Computed values

formula	system	functional	remark	harmonic normal-mode frequency [1/cm]
Q³ α-cristobalite SiO2(101) surface (4.9 SiOH nm⁻²)	band of the bend of OH bonded to La and Si (the highest in wavenumber of 3 such; one mode per cell) at the reacting site before the step La-O-H* + Hf(NMe2)4 → La-O-Hf(NMe2)3* + HNMe2 (earlier: LaCp3 binds at O-H and loses Cp as CpH, then H2O replaces the grafted group's Cp with OH, releasing CpH (twice)), slab model with a cell area of 1.6 nm²	rev-vdW-DF2	such values missed their lab check in r2SCAN+rVV10; other bonds also changed, which the equation doesn't show	1113